Computed values

Q: What does PBE+D3(BJ) give for the neutral aluminum vacancy in InGaAlSb3 (Imm2) (in-plane biaxial strain of +2%, (100)-oriented ({100} in the tetragonal setting), supercell size 30 atoms, elemental reference states) (remark: doubtful: it includes the strain energy of another functional's geometry)?
A: The E_f is 2.20 eV.